DFT results

1. Ga2Hf3 (space group P4/mbm), (001)-plane biaxial strain: +3%, cell clamped out of plane: PET-OMAD-S (machine-learned potential) strain energy per atom 26.89 meV/atom, mean in-plane stress σ_∥ (positive = tensile) 7.197 GPa
2. RbKMoCl4Br2 (space group C2): HSE06 total magnetic moment per atom 0.22 Bohr magnetons per atom
3. TmMn2Sn2 (space group I4/mmm): GGA-PBEsol ΔE_f -0.10 eV atom⁻¹
4. LaPdCuLi (space group R3m), +3.6% shear strain between [11-20] and [1-100]: r²SCAN ⟨d_NN⟩ 2.646 angstrom, shortest bond length from Li to its first coordination sphere 2.529 angstrom, distance from lithium to the furthest atom in its first coordination sphere 2.606 angstrom
5. Ag2Au5Ni (space group I4/mmm): SevenNet-0 (machine-learned potential) lowest zone-center optical phonon frequency (negative if imaginary) 34.05 cm^-1
6. MoWC (space group Pca21), [001] axis strained uniaxially by -1.6%: GGA-PBEsol average DOS within approximately ±0.4 eV of the Fermi level 0.526 states/eV per atom, strain energy per atom 4.277 meV/atom, σ_uniaxial (tensile > 0) -6.640 GPa
7. Co4TaNb3 (space group P4/mmm): GGA-PBEsol bulk elastic modulus 210 GPa
8. PbSiTeO6 (space group P-6c2): GGA-PBEsol ΔE_f -1.74 eV atom⁻¹